DFT results

crystal & symmetry & system & functional & remark & defect formation energy [eV] \\
\hline
tetragonal Rb₂HfClBr₅ & I4mm, tetragonal & neutral Br-on-Cl antisite, 36-atom supercell, referenced to the pure elements & DFT-r2SCAN & - & 0.44 \\
hexagonal zirconium vanadium germanide (Zr₃V₂Ge₃) & P6₃/mcm, hexagonal & neutral vanadium-site vacancy, 32-atom supercell, referenced to the pure elements & DFT-HSE06 & doubtful: it includes the strain energy of another functional's geometry & 2.69 \\
hexagonal nickel carbide (Ni₃C) & P6₃22, hexagonal & neutral C-on-Ni antisite, Ni-rich environment, 24 atoms per supercell & MACE-MPA-0 (machine-learned potential) & - & 2.88 \\
trigonal ZrTi₃C₂S₂ & P3m1, trigonal & neutral S-site vacancy (next to 6 Ti), 32-atom supercell, referenced to the pure elements & DFT-PBEsol & - & 3.86 \\
rhombohedral Cd₆HgS₅Se₂ & R3m, rhombohedral & neutral S-site vacancy (site 5 of 5), 42-atom supercell, referenced to the pure elements & DFT-r2SCAN & - & 3.07 \\
trigonal ordered PtS₁.₅Se₀.₅ & P3m1, trigonal & neutral Pt-site vacancy (site 2 of 4), 36-atom supercell, referenced to the pure elements & rVV10 & - & 3.20 \\
monoclinic ordered HfS₀.₂₅Se₁.₇₅ & Pm, monoclinic & neutral Se-site vacancy (site 3 of 7), 24-atom supercell, referenced to the pure elements & r2SCAN+D3(BJ)-ATM & doubtful: it includes the strain energy of another functional's geometry & 4.17 \\
rhombohedral intermetallic Ba₃Pt₇Cu₂ & R3̄m, rhombohedral & neutral Pt-site vacancy (7-fold site), 36-atom supercell, referenced to the pure elements & PET-OMat-S (machine-learned potential) & - & 1.47 \\